[optB86b-vdW] Co2Ni2GeSi3 (Pm), -1.5% biaxial strain in the (001) plane, other dimensions held: N(E) within ~0.2 eV of EF = 0.355 states/eV per atom, strain energy = 7.520 meV per atom, ⟨σ∥⟩ (tension positive) = -6.744 GPa
[LDA] Ta₂SbVO₁₀ (Pm): mean Sb-site bond distance (CN = 6) = 1.966 Å
[MACE-MPA-0 (machine-learned potential)] Hf3NbN2 (Amm2): volume per atom = 15.1 Å³ per atom
[PBE+D3(BJ)] WP₂ (I4/mmm), constrained to the WAs₂ lattice (remark: doubtful: it relaxed to a cell whose proportions differ from the given one's by over 8%): N(E) within ~0.2 eV of EF = 0.672 states/eV per atom, avg. Fermi velocity vF = 5.127 10⁵ m/s
[PBE] Fe₃GeS₄O (P6̄m2), +1.2% isotropic strain within the (0001) plane: magnetization M = 1.28 μB/atom
[PBE] rock-salt LiCl, P = 3 GPa: mh* (harmonic average over directions) = 1.258 mₑ
[PBE] eta-AuSn4 (Ccce), -1.5% biaxial strain in the (001) plane: theoretical E_gap = 0.00 eV
[PBE+D3(BJ)] tetragonal BiOBr (P4/nmm), +1.6% biaxial strain in the (001) plane (remark: without LO-TO splitting): top zone-centre optical mode = 436 cm-1